hexagonal zirconium(II) oxide, (11-22)-oriented surface / r2SCAN / surface energy: 1.77 J/m2
InMo<sub>4</sub>Ti<sub>2</sub> (Pnma) / r2SCAN / density: 8.59 g/cm³ / energy above competing phases: 238 meV/atom / cohesive energy: 4.85 eV/atom / states at Fermi level: 0.95 per eV per atom